Calculated properties

* Si: silicon with 1 Pt and 1 H added, structure d1bf65: r2SCAN E_rel (start = 0) -0.58 eV
* HfO2: monoclinic HfO2 with 1 N and 1 O added, in charge state −1, structure 97fe2a: PBEsol E_rel (start = 0) -1.17 eV